First-principles data

When TiZrSrBaO$_6$ in F-43m is calculated with LAK, the electron effective mass m* is 0.70 m₀.
We ran PBEsol on the $\mathrm{I_{Te}}$ defect in SnY$_3$Te$_2$ in Immm (dopant: I, 5.56%) and found that its density of states N(E) averaged over approximately E$_F$ ± 0.4 eV is 0.375 states/eV per atom.